At the HSE06 level, a Mn atom occupying a Hf lattice site (Mn_Hf) in HfZrO₄ (Pc, No. 7) (polar orthorhombic phase, Hf and Zr in alternate (001) planes, charge -1, spin 2, about C1 symmetry, nucleus: O with 1 Hf at 2.04 Å and 2 Zr at 2.04 to 2.14 Å, 2.71 Å from the atom with the most spin) shows a ¹⁷O isotropic hyperfine coupling constant of -2.77 MHz, an axial component of the ¹⁷O hyperfine tensor, (A∥ − A_iso)/2 of -0.92 MHz, a ¹⁷O CQ of 0.87 MHz, a ηQ of 0.77, a net spin within the atom's Voronoi cell of 0.014 electrons and a l = 0 projected spin population in the atom's PAW sphere of 0.001 electrons.
According to PBEsol on HSE06 geometries, a Se atom occupying an O lattice site (Se_O) in monoclinic HfO₂ (charge -1, spin 1/2, on the O site with 3 Hf at a mean 2.08 Å, about C1 symmetry, nucleus: Hf with 7 O at 2.05 to 2.24 Å, 3.48 Å from the atom with the most spin) (remark: hardly checked against measurements for such a metal; the orbital term is left out, and may be large; the isotropic part lacks core polarization) has a Hf-177 isotropic HFCC of 6.36 MHz and a ¹⁷⁷Hf anisotropic hyperfine parameter b (A∥ = a + 2b) of -0.44 MHz.
According to HSE06-D3(BJ)//r2SCAN+rVV10 with a ωB97M-V cluster correction, the reaction N-H* + MgCp2 → N-Mg(C5H5)* + CpH (first ligand exchange) on low-cristobalite SiO₂(101) carrying 4.9 NH₂ per 100 Å² (cell area 1.63 nm²) (remark: r2SCAN+rVV10 missed its lab check on barriers; the surface is metastable, as it has a lower form) has an E(TS) − E(adsorbed reactants) of 1.01 eV, an ETS relative to the separated reactants of -0.03 eV, a reverse energy barrier, maximum climb from a local minimum to a saddle point of 0.56 eV and an overall kinetic barrier (largest E_later − E_earlier over all pairs of states, counting desorption) of 1.01 eV.
According to rev-vdW-DF2, SiH(CH3)3 adsorbed on Mo(110) precovered with 8.0 Cl per nm² (1.12 nm² cell) has an adsorbate net charge from Bader charge analysis of 0.01 e, an adsorption-induced work function shift Δφ of -0.20 eV and a highest harmonic vibrational frequency of the adsorbate of 3013 cm-1.
According to ωB97M-V/SMD//B3LYP-D4, the first intermediate in the aqueous cleavage of the Si-N bond of Si(NH2)F2-N(SiH3)2 (a cluster model of silicon nitride) by F⁻ with NH4⁺ (3 further explicit waters, etchant at 1 mol/L, its parts already together, associative path; at this point: adduct) has a Wiberg bond order (WBO) of the silicon–nitrogen bond to the leaving group of 0.71, a charge of the central Si in Knizia's intrinsic atomic orbital scheme of 1.90 e and a leaving-nitrogen IAO charge of -1.33 e.
According to HSE06 on r2SCAN geometries, an O atom (bonded to 4 In; 3.29 Å from the defect) at an O vacancy holding one H (charge +1; as H on metal; the missing O was bonded to 4 In; nearest metals In at 2.2 Å, In at 2.3 Å, In at 2.3 Å, In at 2.4 Å and In at 3.6 Å) in amorphous indium-gallium oxide (3:1 In:Ga) (remark: such values missed their lab check; a learned potential made the glass) has an electric quadrupole coupling constant C_Q of the O-17 nucleus of -2.83 MHz.
At the HSE06 level, a Ca atom occupying a Ga lattice site (Ca_Ga) in rhombohedral ZnInGaO₄ (R3m, No. 160) shows a r_min(Ca–O), charge state q = +1 of 2.15 Å and a Ca off-site displacement, q = +1 of 0.22 Å.
According to B2GP-PLYP-D3(BJ)//ωB97X-D3(BJ), gaseous InCl3(CO) (name: carbonyltrichloroindium) (remark: not checked against measurements) has an adiabatic EA (anion relaxes to weakly associated fragments) of 2.11 eV and a vertical detachment energy of the anion (weakly bound fragments) of 3.46 eV.
At the r²SCAN level, Ga on Sb's site next to Te on Sb's site in zinc-blende GaSb (F-43m) (charge -1, atom: Ga with 4 Ga at 2.42 to 2.43 Å, part of the defect) shows a net Bader charge on Ga in the ground state of 0.02 e and a change in Ga Bader charge relative to the perfect crystal of -0.29 e.
According to LAK on r2SCAN geometries, an O atom (bonded to 1 In and 2 Zn; 3.27 Å from the defect) at an O vacancy holding one H (charge +1; as H on metal; the missing O was bonded to 4 Zn; nearest metals Zn at 1.9 Å, Zn at 2.0 Å, Zn at 2.1 Å, Zn at 2.7 Å and Zn at 3.4 Å) in amorphous indium-zinc oxide (1:3 In:Zn) (remark: such values missed their lab check; a learned potential made the glass) has an electric quadrupole coupling constant C_Q of the O-17 nucleus of 3.45 MHz.
At the RPBE//rev-vdW-DF2 level, SiHI₂ on tetragonal WSi₂(112), Si-terminated, precovered with CH (6.4 nm⁻²) (supercell area of 1.24 nm²) (remark: the same calculation in rev-vdW-DF2 missed its lab check on clean surfaces; the surface itself rearranges; the layer rearranges into a higher form than its reference, and a lower one may exist) shows a formation energy E_f with respect to gaseous HI, SiH₄ and H₂ of -1.39 eV.
According to r²SCAN, a Sc atom occupying a Zr lattice site paired with a H interstitial (Sc_Zr–Hᵢ) in monoclinic ZrO₂ (P2₁/c, No. 14) (charge-state-specific ground-state geometry) (remark: the pair may not be bound; not checked against measurements) has a transition level ε(0/2-) measured from the VBM of 3.50 eV, a rate of change with pressure of ET − EV for the (0/-2) level of 22 meV/GPa and a d[EC − ε(0/-2)]/dP of -21 meV/GPa.
According to RPBE//rev-vdW-DF2, Ni(CH2CHCH2) adsorbed on Si-terminated NiSi2(111) precovered with 7.8 Si per nm² (1.15 nm² cell) (remark: the same calculation in rev-vdW-DF2 missed its lab check on clean surfaces; the surface itself rearranges) has an energy of formation from Ni(s), CH₄(g) and H₂(g) of 2.82 eV and a weakening of adsorption relative to the clean surface (positive if weaker) of 0.35 eV.
At the ωB97M-V//r2SCAN+rVV10 level, a neutral Sb atom on P's site in clean InP (110) facet (1.47 nm² supercell) (remark: r2SCAN+rVV10 missed its lab check) shows an E_seg(6→surface), negative = favourable of -0.62 eV, a total-energy difference E_2nd layer − E_6th layer of -0.07 eV, a segregation energy from the 6th to the 3rd atomic layer, negative if favorable of -0.13 eV and a layer-6-to-layer-4 segregation energy, negative values favour segregation of -0.02 eV.
According to PBEsol, random substitution of silicon by cobalt in cubic CoSi₂ (Fm3̄m, No. 225) (defect concentration 18% on the Si sublattice, 12.1 per 100 sites overall, FM starting configuration) has a typical nearest-neighbor distance d(Co–Co) of 2.29 Å, a typical separation of Co from its nearest Si neighbour of 2.28 Å and a typical nearest-neighbor distance d(Si–Si) of 2.63 Å.
At the TASK on r2SCAN+rVV10 geometries level, a shorted capacitor of polar (Pca21) HfO2 (001) between Rh(111) electrodes (8 cation planes thick, fcc Rh strained to fit the film, abrupt single-domain model, polarization counted from cubic fluorite) (remark: the same calculation in r2SCAN+rVV10 missed its lab check; the electrode is strained by up to 5.8%; includes any change in the interface's bonding) shows a ferroelectric modulation of the electron barrier height (polarisation away from minus towards the electrode) of -0.77 eV.
At the LAK on r2SCAN geometries level, an In atom (bonded to 5 O at 2.06 to 2.18 Å) in amorphous indium-zinc oxide (5:1 In:Zn) (quenched, defect-free, sample ID 5) (remark: such values missed their lab check, which had only other elements; a learned potential made the glass) shows a ¹¹⁵In quadrupole coupling C_Q (eQV_zz/h) of 312 MHz.
At the r²SCAN level, Cl on the Si site at the coincidence interface between tetragonal MoSi₂(110) and Ta-terminated TaN(0001) in the WC structure (substituting at the Si site of greatest compression, areal density one solute per 0.71 nm², 4:9 cell matching, rotation angle 0.1°, TaN in-plane strains of 2.8% and 2.5%) (remark: not checked against measurements; an idealized interface, with no sites tried inside the TaN) shows a ΔE_seg from a substitutional site in bulk MoSi₂ (negative = attractive) of -0.06 eV.
According to LAK on r2SCAN geometries, an O atom (bonded to 4 In at 2.16 to 2.39 Å) in amorphous indium-zinc oxide (2:1 In:Zn) (quenched, defect-free, sample ID 5) (remark: such values missed their lab check; a learned potential made the glass) has an electric quadrupole coupling constant C_Q of the O-17 nucleus of 3.91 MHz.
At the r2SCAN+rVV10 level, the band of the bend of CH bonded to two C and Ir (mixed with the C-C stretch of CH bonded to two C and Ir; the 4th highest in wavenumber of 5 such; 4 modes per cell) at the reacting site after the step RuCp2 → Ru(C5H5)* + C5H5* on uncovered (111) face of iridium (1.0 nm² surface cell) (remark: such values missed their lab check in r2SCAN+rVV10; the product may have lower forms) shows an intensity-weighted harmonic frequency ΣI_iω_i/ΣI_i of 937 cm-1 and a harmonic frequency with H replaced by D of 748 cm-1.
According to r²SCAN, an O atom (bonded to 2 In and 2 Zn; 3.10 Å from the defect) at an O vacancy (charge 0; the missing O was bonded to 1 In and 2 Zn; nearest metals Zn at 1.4 Å, Zn at 1.7 Å, In at 1.9 Å, Zn at 3.4 Å and Zn at 3.5 Å) in amorphous indium-zinc oxide (1:1 In:Zn) (remark: such values missed their lab check; a learned potential made the glass) has an electric quadrupole coupling constant C_Q of the O-17 nucleus of 1.78 MHz and an asymmetry parameter η of the electric field gradient tensor of 0.81.
At the r²SCAN level, interstitial C near the interface of Al2O3 on 4H-SiC(0001) (3.1 Å into the amorphous Al2O3 from interface 1, the Si face, (0001), of 4H-SiC against Al2O3, bonded to 1 Al + 2 O at charge +2, bonded to 4 Al at charge -4) (remark: one site in one model; a metastable level in HSE06; its depth differs with its charge; the same calculation in HSE06 missed its lab check) shows an E(+2/+1) − EV in terms of the 4H-SiC valence band edge of 0.57 eV and an E(+1/0) − EV in terms of the 4H-SiC valence band edge of 0.52 eV.
At the r2SCAN+rVV10 level, the reaction C2H2(g) → C2H2* (addition to dangling bonds; one C atom bonds to the bare site) at a bare C atom on diamond(110) with H covering the rest of the surface (a neighbouring C is H-terminated, 1.07 nm² supercell) shows a length of the new C-C bond in the product of 1.57 Å.
At the HSE06-D3(BJ)//r2SCAN+rVV10 level, the reaction Al* + 3 F* + 2 Hhfac(g) → Al vacancy + AlF(hfac)2(g) + 2 HF(g) at a top Al atom (originally bonded to 6 F) on six-coordinate site of α-AlF₃(011̄2) (1.92 nm² supercell) (remark: r2SCAN+rVV10 missed its lab check on which materials etch) shows an energy of the overall reaction per atom removed of 4.26 eV.